Simulation summary

r²SCAN predicts that C at the asymmetric 61.9° grain boundary (1 -5 5)/(-7 -1 1) (Σ17) in bcc Mo (lowest arrangement found, 1.41 solute atoms per nm²) has a shortest C-Mo distance of 2.08 Å, a mean Bader charge of the C solute atoms of -1.57 e and a mean Voronoi volume of the C solute atoms of 10.6 Å³.